Crystal	Space group	Theory	net magnetization [μB per atom]
CaLu3CO3	Pmmm	r2SCAN meta-GGA	0.00
Zn12(NH2)12ClF11	Cm	r2SCAN meta-GGA	0.00